Simulation summary

orthorhombic-I HfO₂, T/K = 300 by r2SCAN meta-GGA → cubic forces at classical thermal displacements percent of harmonic 12, four phonon percent of heat carrying phonons scattering 3, tunnelling percent of conductivity 4
Ca2HfZrO6 in P21/c, at 300 K by r2SCAN meta-GGA → cubic forces at classical thermal displacements percent of harmonic 15, four phonon percent of heat carrying phonons scattering 12, tunnelling percent of conductivity 13